Within PET-MAD-S 1.6 (machine-learned potential), rhombohedral GaAl$_{6}$As$_{5}$P$_{2}$ [R3m, No. 160] is found to have a mean atomic volume of 22.2 Å^3/atom. orthorhombic Cu$_{2}$GeS$_{3}$ [Imm2, No. 44] (-0.75% axial strain in the [010] direction) was studied in vdW-DF-cx, where its N(E) within ~0.2 eV of E$_{F}$ equals 0.088 states/eV per atom, its strain energy per atom equals 0.282 meV atom⁻¹ and its σ (uniaxial, tension positive) equals -0.636 GPa. tetragonal LiGa$_{2}$Ge [P4/mmm, No. 123] was studied in MS-B86bl (remark: doubtful), where its Fermi velocity averaged over the Fermi surface equals 12.94 10⁵ m/s. Within r2SCAN meta-GGA, Hf3As4 [I-43d] is found to have a crystallographic density D$_{x}$ of 10.40 g/cm^3, an avg. NN distance r$_{NN}$ of 2.751 Å, an a-axis length of 8.109 Å and an As-site bond length averaged over the 9 nearest neighbours of 2.896 Å. hexagonal Li$_{6}$AgAuO$_{2}$ [P$\bar{6}$m2, No. 187] was studied in HSE06 hybrid DFT, where its computed E$_{g}$^dir equals 1.140 eV. Within rev-vdW-DF2, tetragonal Cu$_{2}$HgSiSe$_{4}$ [I$\bar{4}$2m, No. 121] (remark: without LO-TO splitting) is found to have a highest optical phonon frequency at Γ of 379 cm^-1. Within DFT (PBEsol), tetragonal ordered Ba$_{0.25}$Sr$_{0.75}$ClF [I4mm, No. 107] is found to have a C11 of 98.10 GPa, a C12 of 24.32 GPa, a C13 of 27.49 GPa, a C33 of 79.67 GPa and a C44 of 15.70 GPa. Within HISS, monoclinic Sn$_{2}$TiSe$_{4}$Te$_{2}$ [C2/m, No. 12] is found to have a computed band gap of 0.00 eV. Within HSE06 hybrid DFT, trigonal GaAl$_{5}$N$_{5}$P [P3m1, No. 156] (remark: doubtful: it includes the strain energy of another functional's geometry) is found to have a ΔH$_{f}$ of -1.11 eV per atom. monoclinic ordered HfPtSTe$_{2.5}$Se$_{0.5}$ [Cm, No. 8] was studied in DFT (PBEsol), where its ΔH$_{f}$ equals -0.66 eV per atom. hexagonal Ti$_{6}$Si$_{2}$C [P$\bar{6}$2m, No. 189] was studied in HSE12s, where its computed band gap equals 0.00 eV. Within DFT-LDA, cubic NbOsP [F$\bar{4}$3m, No. 216] is found to have a mean atomic volume of 16.3 Å^3/atom. ilmenite ZnSnO$_{3}$ was studied in r2SCAN+rVV10, where its mean atomic volume equals 11.3 Å^3/atom. orthorhombic Sr$_{2}$NiAu$_{3}$Zn$_{4}$ [Amm2, No. 38] was studied in r2SCAN+rVV10, where its computed band gap equals 0.00 eV. trigonal Ga$_{3}$AlN$_{3}$As [P3m1, No. 156] (+1.2% [1$\bar{1}$00]/[11$\bar{2}$0] shear strain) was studied in r2SCAN meta-GGA (remark: without LO-TO splitting), where its highest optical phonon frequency at Γ equals 648 cm^-1. rhombohedral ordered Zn$_{0.5}$Hg$_{0.5}$TiO$_{3}$ [R3, No. 146] ([0001] axis strained by +2.4%, remaining dimensions unchanged) was studied in r2SCAN meta-GGA (remark: without LO-TO splitting), where its highest optical phonon frequency at Γ equals 684 cm^-1.